Ga5P2AsSb2 [I-4m2]
functional: PBEsol
atomic volume: 23.8 A^3/atom